DFT results

Task: estimate the DD-RSH-CAM result for Cr incorporated on the Al sublattice (Cr_Al) in cubic AlSb (F-43m, #216) (remark: may be too deep; this method missed its lab check on levels).
Answer: emission FWHM at 300 K for electron capture in charge state 0 0.22 eV

Task: estimate the DD-RSH-CAM result for interstitial Mg (Mg_i) in cubic BN (F-43m, #216) (remark: a lower state may be missing; this method missed its lab check on levels).
Answer: PL band width W(300 K) for hole capture by the +1 state 0.83 eV